{"compound": "GaAl3Cd2Te8", "space_group": "C2", "method": "LDA", "calculated lowest direct band-gap energy E_dir [eV]": 1.444}
{"compound": "Ag2Sb2MnSe6", "space_group": "C2", "system": "ordering with C2 symmetry, 67% of pairs unlike", "method": "HSE06", "magnetic moment per atom [μB/atom]": 0.4}
{"compound": "Ca10N4SeS3", "space_group": "P1", "method": "HSE12s+SOC", "calculated bandgap energy [eV]": 2.4}
{"compound": "Pd2Te", "space_group": "P6_3/mmc", "method": "PET-MAD-S 1.6 (machine-learned potential)", "atomic volume [Å³/atom]": 20}